Computed values

formula, symmetry, method, shear modulus of elasticity [GPa], modulus of elasticity in tension [GPa], ν, D_calc [g/cm3], modulus of hydrostatic compression [GPa], universal anisotropy index A^U, measured
hexagonal GeVS2, P6_3/mmc, r²SCAN, 43.0, 110, 0.28, 4.45, 82.4, 1.9, -
trigonal Ca3Ga3Ge3O14, P321, r²SCAN, 37.3, 101, 0.35, 4.49, 111, 0.43, -
hexagonal SrLaNi8B2, P6/mmm, r²SCAN, 71.9, 186, 0.29, 7.76, 149, 0.07, -
Ca4Ir8P7, P21/m, r²SCAN, 66.0, 176, 0.33, 9.94, 174, 0.09, -
monoclinic Ca5MgSe6, C2/m, r²SCAN+rVV10, 37.4, 91.6, 0.23, 3.89, 55.6, 0.24, -
monoclinic Sc6SnGe2Te3, C2/m, r²SCAN, 41.0, 103, 0.25, 5.24, 68.2, 0.62, -
triclinic Cu2AuF6, P-1, r²SCAN, 7.0, 19.5, 0.39, 5.99, 24.4, 16, -
tetragonal Hf4TaZn3, P4/mmm, r²SCAN, 44.4, 120, 0.35, 12.3, 129, 4.5, -
trigonal KAg3Mn(CN)6, P312, r²SCAN, 8.2, 22.4, 0.36, 2.93, 14.7, 9.2, -
Zr3Rh5, Cmcm, r²SCAN, 42.8, 120, 0.40, 9.95, 196, 1.5, -
tetragonal ZrCo2Cu, P4/mmm, r²SCAN, 88.3, 226, 0.28, 8.67, 169, 0.44, -
HfNbZn2, P4/mmm, r²SCAN, 62.0, 161, 0.30, 9.97, 135, 1.3, -
monoclinic Sr3ZnSn3, C2/m, r²SCAN, 26.9, 65.5, 0.22, 5.20, 38.8, 0.11, -
orthorhombic Ti3GeN, Cmcm, r²SCAN, 107, 267, 0.25, 5.72, 178, 0.62, -
orthorhombic LiBC4O8, Pnma, r²SCAN, 13.7, 33.1, 0.21, 2.03, 18.7, 1.0, -
Ca3PBr3, I4132, r²SCAN+rVV10, 19.7, 48.1, 0.22, 3.24, 28.6, 0.47, -
triclinic Sc(NH3)Cl3, P-1, r²SCAN+rVV10, 6.7, 17.7, 0.32, 2.11, 15.8, 3.3, -
orthorhombic La2CuAlS5, Cmc2_1, r²SCAN, 37.5, 96.0, 0.28, 4.60, 69.6, 0.45, -
orthorhombic LMP, Cmcm, r²SCAN+U, 53.4, 139, 0.30, 3.57, 113, 0.24, "LiMnPO4 (lithiophilite, Pnma): density = 3.34 g/cm³ (printed as specific gravity)"
orthorhombic SmPd2Ga, Pnma, r²SCAN, 35.5, 96.4, 0.36, 9.60, 112, 0.47, -
tetragonal Al2SnTe, I-42d, r²SCAN+rVV10, 26.1, 66.4, 0.27, 4.15, 48.3, 0.51, -
Hf2TiN, Immm, r²SCAN, 89.7, 228, 0.27, 10.7, 165, 0.25, -
tetragonal Cu2ZnZrS4, I-42m, r²SCAN, 18.4, 51.3, 0.39, 4.31, 79.2, 0.76, -
monoclinic NaLiZn3O4, Cm, r²SCAN, 40.6, 107, 0.31, 4.71, 94.4, 0.48, -
tetragonal Gd2CoAl4Ge2, I4/mmm, r²SCAN, 71.5, 172, 0.20, 6.24, 96.7, 0.16, -
Ca2Ru3RhSi4, P-4m2, r²SCAN, 76.8, 192, 0.25, 5.92, 124, 0.38, -
tetragonal FePdPtCu, I-4m2, r²SCAN, 75.2, 200, 0.33, 12.9, 200, 1.3, -
monoclinic Sr2La3PaN6, C2/m, r²SCAN, 58.8, 150, 0.28, 6.95, 111, 0.53, -
hexagonal La2PdAs2, P6_3/mmc, r²SCAN+rVV10, 43.0, 111, 0.29, 7.06, 87.7, 0.10, -
tetragonal Sc2MnNi9, P4/mmm, r²SCAN, 85.2, 218, 0.28, 7.76, 167, 0.59, -
orthorhombic Mn3Pt4Au, Pmmm, r²SCAN, 80.7, 212, 0.31, 15.6, 186, 0.54, -
monoclinic Sc2Co2Ge, C2/c, r²SCAN, 50.4, 132, 0.31, 5.95, 115, 0.35, -